Computed values

Q: What does DFT (PBEsol) give for a neutral O vacancy (site 5 of 8) in Sc$_{2}$GeO$_{5}$ (space group C2/c) (48-atom supercell, elemental reference states)?
A: The formation energy E$_{f}$ is 4.21 eV.

Q: What does DFT (r2SCAN) give for C substituting for N (site 3 of 4) in Sc3InN4 (space group Cmmm) (1 in 16) (remark: doubtful: the moment doesn't fit the electron count, so bands are partly filled on this k-mesh)?
A: The total spin moment per cell is 0.630 μB and the highest spin moment of any atom is 0.277 μB.